First-principles data

Q: What does vdW-DF-cx give for stannite Cu2CdSnSe4 (I-42m)?
A: The calculated maximum gap around the Fermi energy is 0.629 eV and the calculated HOMO-LUMO gap is 0.000 eV.
In the lab, Cu2CdSnSe4 (I-42m) shows a band gap of 0.96 eV (tetragonal).

Task: estimate the HSE06@PBE result for neutral antisite Lu on the La sublattice (site 2 of 2) in La2Y2Lu2O9 (P3m1) (45-atom cell).
Answer: calculated maximum gap around the Fermi energy 5.615 eV and calculated HOMO-LUMO gap 5.615 eV

Q: What does HSE03 give for Br substituting for S in a sheet of GeS (1 in 16)?
A: The calculated maximum gap around the Fermi energy is 1.107 eV, the calculated HOMO-LUMO gap is 0.000 eV and the largest on-site spin moment is 0.112 μ_B.

Q: What does HSE06@PBE give for a neutral Si-on-N antisite in willemite-II Si3N4 (I-43d) (28-atom cell)?
A: The calculated maximum gap around the Fermi energy is 2.063 eV, the calculated HOMO-LUMO gap is 1.267 eV, the net spin magnetization integrated over the cell is 1 μ_B and the largest on-site spin moment is 0.234 μ_B.
When undoped Si3N4 (amorphous) is measured, the band gap is 5.0 eV (approximate value).